* Co2B2O5 (cobalt pyroborate) (space group #2): r²SCAN+U rms displacement of Co along the a axis at 298 K 0.077 Å, rms displacement of Co along the b axis at 298 K 0.075 Å, Co c-axis RMS displacement at 298 K 0.075 Å, rms displacement of B along the a axis at 298 K 0.081 Å, rms displacement of B along the b axis at 298 K 0.071 Å, B c-axis RMS displacement at 298 K 0.073 Å
* SrMn6O11 (space group Cmc21): r²SCAN+U rms displacement of Sr along the a axis at 298 K 0.088 Å, rms displacement of Sr along the b axis at 298 K 0.095 Å, Sr c-axis RMS displacement at 298 K 0.083 Å, rms displacement of Mn along the a axis at 298 K 0.059 Å, rms displacement of Mn along the b axis at 298 K 0.060 Å, Mn c-axis RMS displacement at 298 K 0.066 Å
* Na2Zn(SO4)2·4H2O (space group #14): r2SCAN meta-GGA rms displacement of H along the a axis at 298 K 0.175 Å, rms displacement of H along the b axis at 298 K 0.177 Å, H c-axis RMS displacement at 298 K 0.172 Å, rms displacement of S along the a axis at 298 K 0.094 Å, rms displacement of S along the b axis at 298 K 0.100 Å, S c-axis RMS displacement at 298 K 0.097 Å
* CaZnPF (space group #129): r2SCAN meta-GGA Ca c-axis RMS displacement at 298 K 0.099 Å, rms displacement of Ca perpendicular to c at 298 K 0.095 Å, Zn c-axis RMS displacement at 298 K 0.111 Å, rms displacement of Zn perpendicular to c at 298 K 0.093 Å, P c-axis RMS displacement at 298 K 0.090 Å, rms displacement of P perpendicular to c at 298 K 0.088 Å
* Ga-1212 Sr2EuCu2GaO7: r2SCAN meta-GGA rms displacement of O along the a axis at 298 K 0.093 Å, rms displacement of O along the b axis at 298 K 0.090 Å, O c-axis RMS displacement at 298 K 0.088 Å
* CaY2Si2S8 (space group #9): r2SCAN meta-GGA rms displacement of Ca along the a axis at 298 K 0.146 Å, rms displacement of Ca along the b axis at 298 K 0.133 Å, Ca c-axis RMS displacement at 298 K 0.132 Å, rms displacement of Y along the a axis at 298 K 0.110 Å, rms displacement of Y along the b axis at 298 K 0.123 Å, Y c-axis RMS displacement at 298 K 0.109 Å
* BaSnS3 (space group #62): r²SCAN+rVV10 rms displacement of S along the a axis at 298 K 0.097 Å, rms displacement of S along the b axis at 298 K 0.093 Å, S c-axis RMS displacement at 298 K 0.093 Å
* NaSn(C2O4)F·H2O (space group #2): r²SCAN+rVV10 rms displacement of Na along the a axis at 298 K 0.138 Å, rms displacement of Na along the b axis at 298 K 0.168 Å, Na c-axis RMS displacement at 298 K 0.135 Å, rms displacement of Sn along the a axis at 298 K 0.135 Å, rms displacement of Sn along the b axis at 298 K 0.143 Å, Sn c-axis RMS displacement at 298 K 0.140 Å
* NH4Gd(C2O4)2·H2O (space group #13): r²SCAN+rVV10 rms displacement of Gd along the a axis at 298 K 0.101 Å, rms displacement of Gd along the b axis at 298 K 0.100 Å, Gd c-axis RMS displacement at 298 K 0.105 Å, rms displacement of C along the a axis at 298 K 0.116 Å, rms displacement of C along the b axis at 298 K 0.117 Å, C c-axis RMS displacement at 298 K 0.116 Å
* NaInBr4 (space group #19): r²SCAN+rVV10 rms displacement of Br along the a axis at 298 K 0.178 Å, rms displacement of Br along the b axis at 298 K 0.183 Å, Br c-axis RMS displacement at 298 K 0.188 Å
* Sr4Cu2O7 (space group P21/c): r2SCAN meta-GGA rms displacement of O along the a axis at 298 K 0.082 Å, rms displacement of O along the b axis at 298 K 0.092 Å, O c-axis RMS displacement at 298 K 0.091 Å
* SrGa2SnO6 (space group #148): r2SCAN meta-GGA O c-axis RMS displacement at 298 K 0.084 Å, rms displacement of O perpendicular to c at 298 K 0.072 Å
* LaAgOS (lanthanum silver oxysulfide) (space group #100): r2SCAN meta-GGA S c-axis RMS displacement at 298 K 0.100 Å, rms displacement of S perpendicular to c at 298 K 0.108 Å
* Rb2KYF6 (space group #14): r2SCAN meta-GGA rms displacement of Y along the a axis at 298 K 0.114 Å, rms displacement of Y along the b axis at 298 K 0.110 Å, Y c-axis RMS displacement at 298 K 0.114 Å, rms displacement of F along the a axis at 298 K 0.183 Å, rms displacement of F along the b axis at 298 K 0.182 Å, F c-axis RMS displacement at 298 K 0.192 Å
* Sr6Sb2AsP (space group #14): r²SCAN+rVV10 rms displacement of As along the a axis at 298 K 0.111 Å, rms displacement of As along the b axis at 298 K 0.103 Å, As c-axis RMS displacement at 298 K 0.111 Å, rms displacement of P along the a axis at 298 K 0.110 Å, rms displacement of P along the b axis at 298 K 0.102 Å, P c-axis RMS displacement at 298 K 0.113 Å
* Gd2SiO5 (gadolinium oxyorthosilicate) (space group #15): r2SCAN meta-GGA rms displacement of Gd along the a axis at 298 K 0.073 Å, rms displacement of Gd along the b axis at 298 K 0.077 Å, Gd c-axis RMS displacement at 298 K 0.068 Å, rms displacement of Si along the a axis at 298 K 0.066 Å, rms displacement of Si along the b axis at 298 K 0.067 Å, Si c-axis RMS displacement at 298 K 0.073 Å
* tetragonal Ba2CoSi2O7: r²SCAN+U Ba c-axis RMS displacement at 298 K 0.086 Å, rms displacement of Ba perpendicular to c at 298 K 0.088 Å, Co c-axis RMS displacement at 298 K 0.091 Å, rms displacement of Co perpendicular to c at 298 K 0.077 Å, Si c-axis RMS displacement at 298 K 0.071 Å, rms displacement of Si perpendicular to c at 298 K 0.074 Å
* Sr3Al2N4 (space group #52): r2SCAN meta-GGA rms displacement of Sr along the a axis at 298 K 0.084 Å, rms displacement of Sr along the b axis at 298 K 0.095 Å, Sr c-axis RMS displacement at 298 K 0.090 Å, rms displacement of Al along the a axis at 298 K 0.070 Å, rms displacement of Al along the b axis at 298 K 0.064 Å, Al c-axis RMS displacement at 298 K 0.073 Å
* AgZnGaF6 (space group #163): r2SCAN meta-GGA Ag c-axis RMS displacement at 298 K 0.115 Å, rms displacement of Ag perpendicular to c at 298 K 0.137 Å, Zn c-axis RMS displacement at 298 K 0.150 Å, rms displacement of Zn perpendicular to c at 298 K 0.104 Å, Ga c-axis RMS displacement at 298 K 0.130 Å, rms displacement of Ga perpendicular to c at 298 K 0.100 Å
* NaBa4Ru3O12 (space group #186): r2SCAN meta-GGA Na c-axis RMS displacement at 298 K 0.081 Å, rms displacement of Na perpendicular to c at 298 K 0.082 Å, Ba c-axis RMS displacement at 298 K 0.098 Å, rms displacement of Ba perpendicular to c at 298 K 0.086 Å, Ru c-axis RMS displacement at 298 K 0.061 Å, rms displacement of Ru perpendicular to c at 298 K 0.062 Å
* PbS (lead(II) sulfide) (space group #62): r²SCAN+rVV10 rms displacement of Pb along the a axis at 298 K 0.128 Å, rms displacement of Pb along the b axis at 298 K 0.129 Å, Pb c-axis RMS displacement at 298 K 0.137 Å, rms displacement of S along the a axis at 298 K 0.123 Å, rms displacement of S along the b axis at 298 K 0.120 Å, S c-axis RMS displacement at 298 K 0.130 Å
* CaAl2Si2 (space group P-3m1): r2SCAN meta-GGA Ca c-axis RMS displacement at 298 K 0.094 Å, rms displacement of Ca perpendicular to c at 298 K 0.095 Å, Al c-axis RMS displacement at 298 K 0.092 Å, rms displacement of Al perpendicular to c at 298 K 0.086 Å, Si c-axis RMS displacement at 298 K 0.086 Å, rms displacement of Si perpendicular to c at 298 K 0.082 Å
* LiZnPSe4 (space group #82): r²SCAN+rVV10 Li c-axis RMS displacement at 298 K 0.189 Å, rms displacement of Li perpendicular to c at 298 K 0.149 Å, Zn c-axis RMS displacement at 298 K 0.135 Å, rms displacement of Zn perpendicular to c at 298 K 0.128 Å, P c-axis RMS displacement at 298 K 0.107 Å, rms displacement of P perpendicular to c at 298 K 0.108 Å
* Sr2Ti4O9F2 (space group #12): r2SCAN meta-GGA rms displacement of O along the a axis at 298 K 0.093 Å, rms displacement of O along the b axis at 298 K 0.093 Å, O c-axis RMS displacement at 298 K 0.097 Å, rms displacement of F along the a axis at 298 K 0.109 Å, rms displacement of F along the b axis at 298 K 0.094 Å, F c-axis RMS displacement at 298 K 0.097 Å